Crystal	Symmetry	System	Functional	EA [eV]
Ga3AlP2Sb2	R3m	(11-20) surface, 8.2 Å film	HSE	3.82